Calculated properties

## CaAg3Cl6 in P-1
r2SCAN+rVV10 results
electron effective mass m_e* at 14° to [10−1]: 6.6 mₑ
electron effective mass m_e* at 11° to [111]: 7.2 mₑ

## monoclinic CsRb2K3Cl6 (cesium rubidium potassium chloride) in C2/m
r2SCAN+rVV10 results
electron effective mass m_e* at 24° to [10−1]: 0.45 mₑ
electron effective mass perpendicular to that direction: 0.44 mₑ

## Fe-1212 (Sr2YCu2FeO7) in Ima2
r2SCAN+U results
conduction-band effective mass along c: 0.72 mₑ
electron effective mass along [010]: 0.73 mₑ

## orthorhombic CaLaCuSe2S in Cmcm
r²SCAN results
m_e* along a: 0.45 mₑ
conduction-band effective mass along c: 1.2 mₑ
electron effective mass along [010]: 1.3 mₑ

## hexagonal Na3Ba3Sb2As in P-62m
r2SCAN+rVV10 results
in-plane electron effective mass m*_ab: 0.50 mₑ
conduction-band effective mass along c: 0.22 mₑ

## monoclinic C14H14BrNO2 in Cc
r2SCAN+rVV10 results
m_e* (10° from [100]): 2.7 mₑ
effective electron mass at 10° to the ab-plane normal: 11 mₑ
electron effective mass along [010]: 40 mₑ

## triclinic C28H28P6 in P-1
r2SCAN+rVV10 results
effective mass of electrons at an angle of 9° to the crystallographic c axis: 1.2 mₑ
conduction-band effective mass at 3° to the b direction: 2.3 mₑ
effective mass of electrons at an angle of 4° to the normal of the (100) plane: 8.9 mₑ

## rhombohedral ordered In0.5Ga0.5I in R-3m
r2SCAN+rVV10 results
in-plane electron effective mass m*_ab: 0.29 mₑ
conduction-band effective mass along c: 0.27 mₑ